Computed values

[ωB97M-V/SMD//B3LYP-D4 with 12 explicit outer waters and a learned potential's vibrations] aqueous conversion of [Cu(C3H4N2)3(H2O)2]²⁺ (square pyramidal, doublet, ligand bound by 3 ring N, protonated at ring N ×3) to [Cu(C3H4N2)3(H2O)3]²⁺ (octahedral, doublet, ligand bound by 3 ring N, protonated at ring N ×3), balanced by liquid water; ligand, in any protonation state: imidazole (remark: not checked against measurements; unsure by about 10 kJ/mol): standard Gibbs energy change at 25 °C = 6.0 kJ/mol
[hybrid DFT (HSE06)] monoclinic ZrO2 (P21/c), Ir on Zr's site, charge +1, spin 1, about C1 symmetry, nucleus: Zr with 7 O at 2.04 to 2.39 Å, 3.37 Å from the atom with the most spin (remark: hardly checked against measurements for such a metal; the ground state is unsure; the isotropic part is numerically unsure by about 3 MHz; the isotropic part lacks core polarization): A(⁹¹Zr) principal value (smallest in magnitude) = -7.22 MHz, ⁹¹Zr principal hyperfine coupling constant of intermediate magnitude = -7.66 MHz, ⁹¹Zr hyperfine interaction tensor eigenvalue of greatest magnitude = -10.6 MHz
[LAK + defect scattering theory] TiSi2 (Fddd), Cl on Si's site near Si on Ti's site, with a the shortest axis and c the longest (remark: not checked against measurements): orientationally averaged specific residual resistivity (dilute limit) = 35.1 μΩ cm per at.%
[RPBE] single Al adatom at an A-type step on Al(111) with Ti in every other edge site (remark: the same calculation in r2SCAN+rVV10 missed its lab check on metal adatoms; the slab's magnetism may be an artefact; the added element's arrangement is assumed): atomic adsorption energy at the ascending step edge, relative to the free atom (negative if bound) = -3.247 eV
[DD-RSH-CAM] rhombohedral YOF (R-3m), Br on O's site (remark: the carriers may be the host's own; this method missed its lab check on levels): spectral width of the emission at T = 300 K (h⁺ capture, initial q = 0) = 0.71 eV
[r²SCAN+rVV10] hydroxylated α-Al2O3(0001), with 5.1 terminal OH and 5.1 bridging OH per nm², reaction O-H* + InMe3 → O-InMe2* + CH4 (first ligand exchange), 1.37 nm² cell (remark: this method missed its lab check on barriers): activation energy from the adsorbed state = 0.53 eV, energy of the transition state with respect to the infinitely separated reactants = -0.40 eV, Ea,rev (from adsorbed products) = 1.65 eV
[HSE06 on r²SCAN+rVV10 geometries] wurtzite-structure AlN containing 16.7 at.% calcium and 16.7 at.% zirconium relative to total cations, (0001) film, biaxial strain ε = +2%, one Al32Ca8Zr8N48 quasirandom cell, lowest-lying unconstrained +P to −P path found, 48 f.u. (remark: not checked against measurements): energy barrier to polarisation reversal, ΔEb = 37.3 meV per formula unit
[G0W0@ωB97X-D3(BJ)//ωB97X-D3(BJ)] gaseous MnCl(CO)2, name: dicarbonylchloromanganese (remark: not checked against measurements): vertical ionization energy from occupied level 7 (counted from the HOMO, degenerate levels as one) = 11.3 eV, vertical ionization energy from occupied level 8 (counted from the HOMO, degenerate levels as one) = 11.5 eV, vertical ionization energy from occupied level 9 (counted from the HOMO, degenerate levels as one) = 11.6 eV, vertical ionization energy from occupied level 10 (counted from the HOMO, degenerate levels as one) = 11.9 eV, vertical ionization energy from occupied level 11 (counted from the HOMO, degenerate levels as one) = 12.2 eV, vertical ionization energy from occupied level 12 (counted from the HOMO, degenerate levels as one) = 15.4 eV
[HSE06 ΔSCF on r²SCAN+rVV10 geometries] α-cristobalite SiO2(101) with OSiMe3 and OH coverages of 2.4 and 2.4 nm⁻², C atom (in a molecule with no bond to the surface; bonded to H, C and N; 0.5 Å above the adsorbate-free surface's top heavy atom) of intact adsorbed imidazole, surface coverage 0.61 nm⁻² (remark: its lab check passed, but had no case like this; one of several forms of this termination): C 1s core-level binding energy (CLBE, from the surface's pre-adsorption vacuum level, aligned to one measured peak) = 290.78 eV
[RPBE] regular Al–O bond, near-interface, SiO2 on Al0.25Ga0.75N polar faces, 0.1 Å into the amorphous SiO2 from interface 1, the metal face, (0001), of Al0.25Ga0.75N against SiO2, total charge 0, reaction: Al-O + H2 → Al-H + H-O (remark: one path at one site in one model; the reactants have a lower arrangement; not checked against measurements): forward activation energy = 0.57 eV, reaction energy = 0.54 eV
[DFT-PBEsol] wurtzite-structure AlN containing 4.17 at.% indium and 4.17 at.% yttrium relative to total cations, zero stress, single Al44In2Y2N48 SQS, lowest-energy unconstrained switching path found, 48 f.u. reversed (remark: not checked against measurements): energy barrier to polarisation reversal, ΔEb = 80.0 meV per formula unit
[hybrid DFT (HSE06)] 4H-silicon carbide, boron substitutional on silicon adjacent to a carbon antisite on the silicon site, global-minimum configuration found for each charge state (remark: the pair may not be bound; not checked against measurements): ΔE^f (q = -1, EF = Ev, hydrostatic, ΔV/V0 = -1.5%) = -359 meV, ΔE^f (q = -1, EF = Ev, hydrostatic, ΔV/V0 = +1.5%) = 345 meV, change in defect formation energy at -2% biaxial strain in the (001) plane for charge state -1, with the Fermi level at the VBM = -994 meV, change in defect formation energy at +2% biaxial strain in the (001) plane for charge state -1, with the Fermi level at the VBM = 709 meV, strain-induced shift in formation energy for the lowest-energy defect orientation, uniaxial stress along [100], -1% strain, q = -1, EF = E_VBM = -243 meV, strain-induced shift in formation energy for the lowest-energy defect orientation, uniaxial stress along [100], +1% strain, q = -1, EF = E_VBM = 129 meV
[HISS] C_O point defect close to the interface of amorphous Al2O3 on amorphous InGaZnO4, 6.9 angstroms inside the InGaZnO4 (amorphous) from interface 1 (remark: one site in one model; one charge is only metastable; includes a wider rearrangement of the stack; an unsure charge correction; the same calculation in HSE06 missed its lab check): (+6/+5) charge transition level above the a-InGaZnO4 VBM = 5.50 eV
[optB88-vdW//rev-vdW-DF2] NiHCl(a) + H(a) → NiCl(a) + H2(a) on Ni2Al3(10-11) (Al-terminated) (remark: the same calculation in rev-vdW-DF2 missed its lab check; the saddle is only one stage's, and another may be higher; DFT didn't follow the whole path): ΔE‡ from the separately adsorbed reactants = 0.92 eV
[DFT (r2SCAN)] fluorinated monoclinic HfO2(-111) surface with 18.3 F atoms per nm², recoil ejection of HfF from the surface, collective outward-normal kick to HfF, 4 Hf-O and 4 Hf-F surface bonds, Hf 2.02 Å below the highest atom, 1.31 nm² cell, 0 K (remark: on a coarse k-mesh that may miss the band edges): theoretical slab band gap before the recoil = 5.45 eV
[DD-PBE0 on r²SCAN geometries] interstitial Fe impurity in carbon-doped silicon oxide (SiCOH) with 2 CH3 per 3 Si, mean of per-cell minimum-energy sites (remark: not checked against measurements; the glass is a bond-switching model): (+2/+1) charge transition level above the VBM = 5.03 eV, (+1/0) charge transition level above the VBM = 5.70 eV, (0/−1) charge transition level above the VBM = 8.22 eV
[r²SCAN molecular dynamics] bare Mo(110), one impact of a neutral 50 eV Ar atom, incident along the normal, on a line that passes 1.56 Å from Mo at the top and 1.68 Å from Mo at the top, slab at 0 K, depths below the host's highest atom, negative above it (remark: one trajectory, not a mean): distance from the projectile to the nearest atom at 134 fs = 4.51 Å
[hybrid DFT (HSE06)] gallium arsenide (GaAs), carbon substitutional on arsenic adjacent to a tellurium substitutional on arsenic, global-minimum configuration found for each charge state: hydrostatic strain-induced shift in formation energy for charge state q = 0 at ΔV/V = -1.5% = -108 meV, hydrostatic strain-induced shift in formation energy for charge state q = 0 at ΔV/V = +1.5% = 103 meV, formation energy relative to the unstrained crystal at -2% biaxial strain in the (001) plane, most stable orientation, defect charge 0 = -179 meV, formation energy relative to the unstrained crystal at +2% biaxial strain in the (001) plane, most stable orientation, defect charge 0 = 137 meV, change in defect formation energy at -1% strain under uniaxial stress along [110] for charge state 0, most favorable orientation = -44 meV, change in defect formation energy at +1% strain under uniaxial stress along [110] for charge state 0, most favorable orientation = 27 meV
[ωB97M-V//ωB97X-D3(BJ)] gaseous VEt4, name: tetraethylvanadium: ΔE_relax (cation, neutral geometry → rearranged cation geometry) = -1.64 eV, E(anion, optimized) − E(anion, neutral geometry) = -0.46 eV
[binary-encounter-Bethe (BEB) theory on G0W0 levels//ωB97X-D3(BJ)] gaseous MoF2(OH), name: difluoro(hydroxo)molybdenum (remark: not checked against measurements): kiz (Maxwellian, Te = 2 eV) = 2e-16 m³/s, kiz (Maxwellian, Te = 3 eV) = 1.6e-15 m³/s, kiz (Maxwellian, Te = 5 eV) = 1e-14 m³/s, kiz (Maxwellian, Te = 10 eV) = 5.6e-14 m³/s
[r²SCAN+rVV10] a 3-atom Mn cluster on a free monolayer of MoS2, with one top S in 16 missing, lowest form found, unreacted with the surface (remark: this method missed its lab check; each separated part has a vacancy of its own; rests on an intact structure that is metastable against reacting with the surface; the flat form isn't level): energy per atom to break the cluster up completely into isolated adatoms on the surface = -1.01 eV, dissociation energy for loss of one atom as an isolated adatom = -1.36 eV
[hybrid DFT (HSE06)] aluminum nitride (AlN), osmium substitutional on aluminum, spin-polarized, total moment 1 μB at charge state 0 and 2 μB at charge state -1 (remark: such barriers missed their lab check, and real ones can be far lower): ΔEb for electron capture, q = 0 (classical, from potential energy curves along the configuration coordinate) = 0.43 eV, non-radiative electron-capture barrier by Marcus theory, starting from charge state 0 = 0.39 eV
[r²SCAN+rVV10] wurtzite-phase Al0.86Sc0.14N(0001) layer between two aluminum (111) contacts held at the same potential, 8 cation planes thick, ordered alloy with zigzag chains of the rarer cation, fcc Al strained to fit the film, abrupt single-domain model, at the interface the polarization points away from (remark: not checked against measurements; an electrode reconstructed): film–electrode spacing, measured from the outermost cations to the first electrode plane = 2.77 Å, rumpling of the electrode's first atomic plane = 1.87 Å, electrode Bader charge (half nearest the interface) = 6.38 e/nm², Bader atomic charge averaged over the film's outermost N atoms = -2.35 e, furthest extent of the film's nitrogen beyond its last cation layer towards the electrode = 0.60 Å
[r²SCAN+rVV10 on r²SCAN geometries] single interstitial Ti atom in a-HfSiO4, charge state +4, EF at midgap, averaged over the lowest-energy site of each cell (remark: not checked against measurements; a learned potential made the glass): E_sol (ref. bulk Ti) = -1.51 eV, E_sol (ref. free Ti atom) = -6.39 eV